Calculations on a V_O–La complex (2 La in place of 2 Hf adjacent to the vacancy) near the HfO2/SiO2 interface (both amorphous) (5.5 angstroms inside the HfO2 (amorphous) from interface 1) with TASK (remark: one site in one model; shallow levels aren't counted; includes a wider rearrangement of the stack) yield a stable charge with the Fermi level at the VBM of amorphous HfO2 of 0.00 e and a stable charge with the Fermi level at the CBM of amorphous HfO2 of -2 e.